{"compound": "Pd3Ni3Ge2Si", "space_group": "P-62m", "system": "(10-10) surface, 10.7 Å film", "method": "r²SCAN+rVV10", "remark": "doubtful: it includes the strain energy of another functional's geometry", "surface energy [J m⁻²]": 1.88}
{"compound": "Ba2CoO6U", "space_group": "Fm-3m", "method": "PBEsol+U", "remark": "doubtful", "near-Fermi-level density of states (DOS, window half-width ≈ 0.4 eV) [states/eV per atom]": 0.397, "spin polarization ratio near the Fermi energy [%]": -86.92}
{"compound": "K2Pt", "space_group": "Fm-3m", "system": "(111) surface, 8.6 Å film", "method": "HSE06", "surface energy [J m⁻²]": 0.16}
{"compound": "atokite (Pd3Sn)", "system": "Ca substitutional on Sn, 1 in every 8 substituted", "method": "HSE06", "theoretical electronic gap between occupied and empty levels [eV]": 0.000}
{"compound": "B2OsPu", "space_group": "Pnma", "system": "Ta substitutional on Pu, 1 in every 8 substituted", "method": "PBEsol", "near-Fermi-level density of states (DOS, window half-width ≈ 0.4 eV) [states/eV per atom]": 1.148, "spin polarization ratio near the Fermi energy [%]": 77.39, "total spin moment per cell [μB]": 30.08, "highest spin magnetic moment among all atomic sites [μB]": 4.039}
{"compound": "InSbO3", "system": "Ge substituting for In in a sheet, 1 in 6", "method": "r2SCAN", "total spin moment per cell [μB]": 1, "highest spin magnetic moment among all atomic sites [μB]": 0.292}
{"compound": "HfS3Se3Sn2", "system": "neutral Sn antisite on the S site (next to 3 Sn) in a sheet, supercell of 27 atoms", "method": "HISS", "remark": "doubtful", "EA [eV]": 5.10}
{"compound": "21R-CSi", "system": "Br substitutional on C (site 1 of 7), doped with 14.3% bromine", "method": "PBEsol", "theoretical electronic gap between occupied and empty levels [eV]": 0.000}
{"compound": "OY3", "space_group": "P6_322", "system": "neutral O vacancy, supercell of 24 atoms", "method": "r2SCAN", "mean outward relaxation of the nearest neighbours around the defect [Å]": 0.114, "largest host-atom relaxation distance [Å]": 0.133}
{"compound": "Ga4InN5", "space_group": "Imm2", "system": "C substitutional on N (next to 2 Ga and 2 In), 1 in every 15 substituted", "method": "vdW-DF-cx", "remark": "doubtful: it includes the strain energy of another functional's geometry", "substitutional energy [eV]": 3.60}
{"compound": "InAlS2", "space_group": "Pnma", "method": "HSE06", "m_e* [m_e]": 0.27}
{"compound": "CuMg14Nb", "space_group": "P-6m2", "system": "neutral Mg vacancy (next to 10 Mg and 2 Nb), supercell of 48 atoms", "method": "r2SCAN", "near-Fermi-level density of states (DOS, window half-width ≈ 0.4 eV) [states/eV per atom]": 0.449}
{"compound": "As3Ga2In3P2", "space_group": "Imm2", "method": "WC", "theoretical electronic gap between occupied and empty levels [eV]": 0.183}
{"compound": "Se8TaTiZr2", "space_group": "C2/m", "system": "Br substitutional on Se (site 1 of 4), 1 in every 16 substituted", "method": "SevenNet-0 (machine-learned potential)", "remark": "doubtful: it includes the strain energy of another functional's geometry", "substitutional energy [eV]": -0.33}
{"compound": "Cd6SSe4Te", "space_group": "C2", "system": "(100) surface, 19.4 Å film", "method": "r2SCAN", "EA [eV]": 4.48}
{"compound": "La2ScZn", "space_group": "P4mm", "method": "SOGGA", "near-Fermi-level density of states (DOS, window half-width ≈ 0.4 eV) [states/eV per atom]": 1.290}